Simulation summary

We ran HSE06 hybrid DFT on a neutral tellurium-on-sulfur antisite defect (site 4 of 4) in a sheet of MoW2S4Te2 (27-atom supercell) and found that its calculated max. energy gap near EF is 1.959 eV and its calculated HOMO-LUMO energy gap ΔEHL is 1.959 eV.
When the (001) surface of Cs2HgF4 in I4/mmm (21.4 Å film) is calculated with r2SCAN meta-GGA, the calculated direct band gap is 3.884 eV.